Computed values

compound; symmetry; functional; result
V-Os compound V8Os; I4/mmm; DFT-r2SCAN; "plasma energy ħω_p 5.71 eV; r.m.s. Fermi speed 3.65 ×10⁵ m/s; product of electrical resistivity ρ and carrier mean free path λ 6.08 ×10⁻¹⁶ Ω m²; min. plasma freq. 5.02 eV; maximum plasma frequency 6.88 eV; ρλ product along the best axis 4.00 ×10⁻¹⁶ Ω m²"
Hf-Mn-Ni compound Hf3Mn2Ni; P4/mmm; DFT-r2SCAN; calculated band gap including spin-orbit coupling 0.00 eV
tetragonal YOCl; -; r²SCAN shifted to the HSE06 gap; "n⊥c (λ = 589 nm) 2.01; refractive index at 589 nm for light polarized along c 1.97"
AgTe2Se4; P-1; r²SCAN+rVV10; "elastic stiffness C24 6.0 GPa; elastic stiffness C25 -4.7 GPa; elastic stiffness C26 0.9 GPa; elastic stiffness C34 7.8 GPa; elastic stiffness C35 -11.6 GPa; elastic stiffness C36 2.1 GPa"